DFT results

| Crystal | Symmetry | System | Functional | Remark | Result | experiment |
|---|---|---|---|---|---|---|
| MoSiC2 | Pm | Pm site ordering, fraction of unlike pairs = 50% | PBE | - | V/N 11.7 Å3/atom | - |
| WTi3Se5TeS2 | P3m1 | +4.5% shear strain between [1-100] and [0001] | LDA | - | N(E) within ~0.4 eV of EF 0.450 states/eV per atom | - |
| In2Al3AsSb4 | Imm2 | - | MACE-MPA-0 (machine-learned potential) | - | elastic Debye temperature θD 231.1 K | - |
| SnSiO4 | Cmmm | under biaxial strain of +1% in the (010) plane | GW (G₀W₀@LDA) | - | computed band gap 3.96 eV | - |
| MoCrSe6 | Fm-3m | - | LDA | doubtful: it includes the strain energy of another functional's geometry | formation energy from the elements 0.28 eV/atom | - |
| S | P3_121 | - | LDA | doubtful: it relaxed to a cell whose proportions differ from the given one's by over 8% | direction-averaged hole mass mh (harmonic mean) 0.547 m₀; Hill-averaged shear modulus GH 13.73 GPa; Hill Young's modulus EH 34.94 GPa; C11 24.17 GPa; C12 10.16 GPa | S (Fddd): Young's modulus = 19.4 GPa; S (amorphous, glassy): shear modulus = 2.1 GPa (273 K) |
| Cd5SSe4 | R3m | +3% (001) biaxial strain, out-of-plane dimension fixed | PBEsol | - | mean nearest-neighbour distance 2.647 Å; shortest bond length from S to its first coordination sphere 2.561 Å; d_max from S to its first coordination shell 2.637 Å | - |
| NaMgAlSe3 | C2/c | - | MACE-MPA-0 (machine-learned potential) | - | V/N 25.4 Å3/atom | - |
| Ti3V2N5 | R-3m | - | PBEsol | - | V/N 8.9 Å3/atom | - |
| W2MoSi6 | Immm | - | LAK | - | N(E) within ~0.2 eV of EF 0.065 states/eV per atom | - |
| Sc6Cr8Rh7Ga8 | Fm-3m | - | PBE | - | a 12.26 Å | - |
| In3GaSe4 | Pm | under uniaxial strain of -3.6% in the [100] direction | PBE+D3(BJ) | - | CBM effective mass 0.09 m₀ | - |